DFT results

Compound	System	Method	Remark	Result
WC-type MoP (10-10)/hexagonal GaN (10-10) interface	-	r2SCAN+rVV10	-	shortest distance across 1.80 Å; interface dipole 1.78 eV
Pd in place of Ni at the interface of NiSi2(110) on Si(110)	1.59×10¹⁴ per cm²	r2SCAN	another sort of site lies lower; an idealized interface; this method failed its lab check	segregation energy (from the interior of NiSi2) -0.33 eV; shift of the electron barrier (doped less clean) 0.01 eV
hexagonal Zr (10-11)/η′-Cu6Sn5 (110) interface	-	r2SCAN+rVV10	-	work of separation 3.07 J/m²; shortest distance across 2.62 Å; contact potential -0.37 eV
tetragonal AgAlSe2 (101) covered by monoclinic Ga2O3 (100)	-	r2SCAN+rVV10 with HSE06 band edges	-	valence offset (film less substrate) -2.67 eV; conduction offset (film less substrate) -0.82 eV
C substituting for Si at the C49-TiSi2(021)/Si(110) interface	1.19 × 10¹⁴ atoms per square centimeter	HSE06	an idealized interface; the same calculation in r2SCAN failed its lab check	shift of the electron barrier (doped less clean) 0.00 eV
InAlAs2 (001) contacted by YRh	-	r2SCAN with HSE06 band edges	this method failed its lab check	electron barrier 0.20 eV; hole barrier 1.16 eV
Cu(001) on AlN(11−20) (wurtzite structure)	-	r2SCAN+rVV10	-	spacing 1.98 Å
B-doped NiGe(101)/Ge(111) interface (B on Ge site)	0.9 × 10¹⁴ atoms per square centimeter	r2SCAN	the Fermi level reaches a band edge; an idealized interface; this method failed its lab check	shift of the electron barrier (doped less clean) 0.14 eV